## an O vacancy with added H and F near the interface of SiO2 on the polar faces of 4H-SiC, 0.9 Å into the amorphous SiO2 from interface 1, the Si face, (0001), of 4H-SiC against SiO2
HISS results
remark: one site in one model; a metastable level in HSE06; its depth differs with its charge; the same calculation in HSE06 missed its lab check
Fermi level above the 4H-SiC VBM at which charge states +1 and 0 have equal formation energy: 0.42 eV